DFT results

compound	space group	functional	volume-normalised absorption cross-section of a small spherical particle in water over 400–700 nm [μm²/μm³]	volume-normalised absorption cross-section of a small spherical particle in water over 700–1350 nm [μm²/μm³]
Ca$_{3}$Co$_{2}$Ge$_{7}$	Cmmm, no. 65	DFT-r2SCAN	15	6.3
Pt$_{9}$Zn$_{2}$Ga	P4/mmm, no. 123	DFT-r2SCAN	12	4.7